Simulation summary

[vdW-DF-C09] Ca2Rh3P (R-3m): density of states within about 0.4 eV of the Fermi level = 0.512 states/eV per atom
[HSE06] Cu8In3Sn (Cm): density of states within about 0.4 eV of the Fermi level = 0.156 states/eV per atom
[optB86b-vdW] TiNb2WAl12 (Cmm2), neutral tungsten-on-niobium antisite (site 2 of 2), cell size N_atoms = 48: density of states within about 0.4 eV of the Fermi level = 0.237 states/eV per atom
[HSE06+D3(BJ)] 2H-NbS2 (P63/mmc): density of states within about 0.4 eV of the Fermi level = 0.597 states/eV per atom
[r2SCAN-L] BaMgAuZn (R3m): density of states within about 0.4 eV of the Fermi level = 0.605 states/eV per atom
[HISS] Zr2VPdN (P4/mmm), carbon replacing nitrogen, site fraction 1/6 (remark: doubtful: the cells may be in different spin or electronic states, so their differences needn't come from the stated change): density of states within about 0.4 eV of the Fermi level = 0.367 states/eV per atom, net spin moment of the cell = 14.39 μB
[GAM] Mg4Y5Ag (P4/mmm), La substituting for Y (site 3 of 3), 1 in 20: density of states within about 0.4 eV of the Fermi level = 1.051 states/eV per atom
[PBEsol] BaSr4InAl5 (P-6m2), tin replacing aluminum (3-fold site), site fraction 1/20: density of states within about 0.4 eV of the Fermi level = 0.587 states/eV per atom
[r2SCAN] LaRuCoB2 (I-4m2), neutral boron-on-ruthenium antisite, cell size N_atoms = 25: density of states within about 0.4 eV of the Fermi level = 0.485 states/eV per atom
[LDA] V2GaC (P63/mmc): density of states within about 0.4 eV of the Fermi level = 0.585 states/eV per atom
[r2SCAN+SOC] TaTi5C4Si2 (P-3m1), hafnium replacing titanium (site 1 of 3), site fraction 1/20: density of states within about 0.4 eV of the Fermi level = 0.309 states/eV per atom
[optB88-vdW] Ru2Si (Pnma), lithium replacing silicon, site fraction 1/8: density of states within about 0.4 eV of the Fermi level = 0.888 states/eV per atom
[rVV10] VSnS3Te (P3m1), neutral vacant vanadium site, cell size N_atoms = 24: density of states within about 0.4 eV of the Fermi level = 0.375 states/eV per atom, spin polarisation near the Fermi level = 53.00 %, net spin moment of the cell = 1.869 μB, largest spin moment on one atom = 0.747 μB
[r2SCAN] Zr4CoCu3 (Pmm2): density of states within about 0.4 eV of the Fermi level = 0.932 states/eV per atom
[v2-sregTM] MoMnFeAl (P4mm), V substituting for Mn, 1 in 8: density of states within about 0.4 eV of the Fermi level = 0.609 states/eV per atom
[rev-vdW-DF2] RuIrCu2Al8 (P422): density of states within about 0.4 eV of the Fermi level = 0.437 states/eV per atom
[r2SCAN+SOC] Pt2Ni12Ge7 (P-6), silicon replacing germanium (site 1 of 3), site fraction 1/14: density of states within about 0.4 eV of the Fermi level = 0.436 states/eV per atom
[optB88-vdW] beta-Cr2N (P-31m), Fe substituting for Cr, 16.7% Fe: density of states within about 0.4 eV of the Fermi level = 1.055 states/eV per atom, spin polarisation near the Fermi level = -10.89 %, net spin moment of the cell = 1.312 μB, largest spin moment on one atom = 1.656 μB
[PBEsol] Ca4Al3Si (Pmm2), neutral Al-on-Si antisite, 32-atom cell: density of states within about 0.4 eV of the Fermi level = 0.624 states/eV per atom
[r2SCAN-L] CaZn11 (I4_1/amd), cadmium replacing zinc (site 1 of 3), site fraction 1/22: density of states within about 0.4 eV of the Fermi level = 0.198 states/eV per atom
[WC] TiMo3 (Fm-3m): density of states within about 0.4 eV of the Fermi level = 0.827 states/eV per atom
[LDA] BaPd6Sb4 (P-6m2), germanium replacing antimony (9-fold site), site fraction 1/12: density of states within about 0.4 eV of the Fermi level = 0.507 states/eV per atom
[PBEsol] Ca2Zn6Si3 (P31m), neutral silicon-on-zinc antisite (4-fold site), cell size N_atoms = 33: density of states within about 0.4 eV of the Fermi level = 0.199 states/eV per atom
[r2SCAN] La3Al2 (P4/mbm), gallium replacing aluminum, with 25% gallium: density of states within about 0.4 eV of the Fermi level = 1.081 states/eV per atom
[HSE06] W13Cr3 (Amm2), hafnium replacing tungsten (site 2 of 7), site fraction 1/26: density of states within about 0.4 eV of the Fermi level = 0.333 states/eV per atom
[r2SCAN] MnRu5 (P2/m): density of states within about 0.4 eV of the Fermi level = 0.967 states/eV per atom, spin polarisation near the Fermi level = 5.47 %, largest spin moment on one atom = 3.119 μB
[HSE06] FePd4Pt4 (C2/m): density of states within about 0.4 eV of the Fermi level = 0.587 states/eV per atom, spin polarisation near the Fermi level = -45.74 %, largest spin moment on one atom = 3.792 μB
[r2SCAN] Ca2PdCuP2 (P-6m2), silver replacing palladium, site fraction 1/4 (remark: doubtful): density of states within about 0.4 eV of the Fermi level = 0.184 states/eV per atom
[r2SCAN] TaTiNb2Zn12 (I4/mmm): density of states within about 0.4 eV of the Fermi level = 0.417 states/eV per atom, energy of mixing from TaNbZn6 and TiNbZn6 in the P4/mmm structure = -3.749 meV/atom
[LDA] D019 WIr3, palladium replacing tungsten, site fraction 1/6: density of states within about 0.4 eV of the Fermi level = 0.690 states/eV per atom
[mTASK] BaMgCu2Si2 (P-3m1), zinc replacing copper, with 25% zinc: density of states within about 0.4 eV of the Fermi level = 0.316 states/eV per atom
[rVV10] beta-molybdenum digermanide (I4/mmm), silver replacing germanium, site fraction 1/18: density of states within about 0.4 eV of the Fermi level = 0.384 states/eV per atom